First-principles data

compound	symmetry	system	method	remark	result	lab value
ordered PtSSe0.75Te0.25	P3m1, no. 156	H_i[0], 36-atom supercell, referenced to the pure elements	r2SCAN+rVV10	-	ΔEf 0.48 eV	-
Ru3CoAgAl5 intermetallic	Cm, no. 8	Ir_Ru (next to 1 Ag, 7 Al, 2 Co and 4 Ru), 1 out of 9	r2SCAN+rVV10	-	electronic DOS in a window of about ±0.4 eV centered on the Fermi energy 0.353 states/eV per atom; spin polarization ratio near the Fermi energy -15.91 %; M_tot per cell 7.027 Bohr magnetons; max. atomic spin moment ms 2.045 Bohr magnetons	-
ordered GaGeTe0.5S0.5	P2/m, no. 10	-	r2SCAN+D3(BJ)	-	hole effective mass (harmonic mean over directions) 0.234 m0	-
SrIrPdGa2	P4/nmm	(100) surface, 4.3 Å film	PBEsol	-	calculated bandgap 0.00 eV	-
SrGeV2O8	C2/m, no. 12	-	HSE06	-	calculated minimum direct band gap 5.081 eV	-
In2Ga5P7 (indium gallium phosphide)	Cm, no. 8	Sn_In (site 2 of 2), 1 out of 4	HSE06	-	calculated largest energy gap near the Fermi level 1.823 eV; calculated E_gap (HOMO-LUMO) 0.000 eV	-
tungsten dioxide	Fm-3m, no. 225	(110) face, 6.9-Å-thick slab	OFR2	-	work function φ 3.92 eV	WO2 (P21/c): work function 4.95 eV
Mg14AlSn intermetallic	P312, no. 149	-	PBEsol	-	electronic DOS in a window of about ±0.4 eV centered on the Fermi energy 0.448 states/eV per atom	-
Mg2CuAs2O8	P-1	(001) surface, 18.6 Å film	HLE16	-	net magnetic moment μ 0.08 μB per atom	-
ZrNb2MoN4 (zirconium niobium molybdenum nitride)	P3m1, no. 156	(11-20) face, 4.5-Å-thick slab	PET-MAD-S 1.6 (machine-learned potential)	-	surface energy per unit area 2.26 J/m2	-
TaNbMoRh intermetallic	F-43m, no. 216	Ir_Rh, 1 out of 8	HSE06	-	electronic DOS in a window of about ±0.4 eV centered on the Fermi energy 0.720 states/eV per atom	-
tetragonal antiperovskite Li2HOCl	-	ultrathin sheet, 3 ML	r2SCAN+rVV10	doubtful	work function φ 8.91 eV	-
Ba2SrAg2 intermetallic	P4/mbm, no. 127	Va_Ag[0], supercell of 30 atoms	rev-vdW-DF2	-	electronic DOS in a window of about ±0.4 eV centered on the Fermi energy 0.826 states/eV per atom	-
Sc3Si5 (scandium silicide)	P31m, no. 157	Sc_i[0], 24-atom supercell, Sc-rich conditions	LDA	doubtful: it includes the strain energy of another functional's geometry	ΔEf 0.97 eV	-
Ti3MoRu2	P4/mmm	(101) surface, 11.6 Å film	BEEF-vdW	-	calculated bandgap 0.00 eV	-
CeTeCl	P4/nmm, no. 129	(100) face, 4.4-Å-thick slab	PBEsol	-	surface energy per unit area 0.33 J/m2	-
Hf2IrCo2	-	(100) film, about 10 Å thick (on the ordered crystal's own axes), with Ru for the outermost Co	HSEsol	-	work function φ 3.74 eV	-
HfTi2Te5Se	Cc, no. 9	-	HSE06+D3(BJ)	doubtful: it includes the strain energy of another functional's geometry	formation energy referenced to the P-31c phases of HfTi2Se6 and HfTi2Te6 5.984 meV atom⁻¹	-
Ta4FeP	P4/mcc	neutral Fe vacancy, 24-atom cell	r2SCAN+rVV10	-	electronic DOS in a window of about ±0.4 eV centered on the Fermi energy 0.766 states/eV per atom	-
Zr2TiSe6 (zirconium titanium selenide)	P-3m1, no. 164	-	B3LYP	-	calculated largest energy gap near the Fermi level 1.001 eV; calculated E_gap (HOMO-LUMO) 1.001 eV	-
MgScHf	-	(100) film, about 8 Å thick	HSE12+SOC	-	electronic DOS in a window of about ±0.2 eV centered on the Fermi energy 0.623 states/eV per atom	-
ordered In0.125Ga0.875As	Pm, no. 6	In_Ga[0] (site 2 of 7), 32-atom supercell, referenced to the pure elements	vdW-DF-cx	doubtful: it includes the strain energy of another functional's geometry	ΔEf 0.48 eV	-
YZrBi intermetallic	I4/mmm, no. 139	-	optB86b-vdW	doubtful: it includes the strain energy of another functional's geometry	enthalpy of formation -0.61 eV/atom	-
V4C3 (vanadium carbide)	Cmmm, no. 65	Va_V[0] (4-fold site), 28-atom supercell, C-rich conditions	TM	doubtful: it includes the strain energy of another functional's geometry	ΔEf 3.17 eV	-
Ba3Ag8	Immm	-	PBEsol	doubtful: it relaxed to a cell whose proportions differ from the given one's by over 8%	electronic DOS in a window of about ±0.4 eV centered on the Fermi energy 0.384 states/eV per atom	-
β-dichromium nitride	-	(10-10) face, 4.1-Å-thick slab	HSE06	doubtful: it includes the strain energy of another functional's geometry	surface energy per unit area 2.62 J/m2	-
Nb2Rh2InSb (niobium rhodium indium antimonide)	I-42d, no. 122	-	rVV10	doubtful: the gap is so narrow that the bands may be inverted	CBM effective mass 0.19 m0	-
TaMoAs4 (tantalum molybdenum arsenide)	P2/m, no. 10	-	HSE06	-	enthalpy of formation -0.45 eV/atom	-
Ru3CuAl6 intermetallic	Amm2, no. 38	(010) face, 6.5-Å-thick slab	HSE06	-	calculated bandgap 0.00 eV	-
B4PAs2Sb	Cm, no. 8	(010) face, 6.8-Å-thick slab	r²SCAN	-	calculated minimum direct band gap 1.040 eV	-
Ni2CuAl4 intermetallic	C2/m, no. 12	-	vdW-DF3-opt2	doubtful	electronic DOS in a window of about ±0.4 eV centered on the Fermi energy 0.314 states/eV per atom	-
BaCaZn intermetallic	P4/mmm, no. 123	(110) face, 8.2-Å-thick slab	LDA	-	surface energy per unit area 0.76 J/m2	-